SCAN run on rhombohedral I3InSn(11-20) surface in R-3, 8.0 Å slab finished: ionization energy = 5.65 eV
MACE-MPA-0 (machine-learned potential) run on monoclinic CoTeY3 in P21/m finished: volume = 26.1 Å³/atom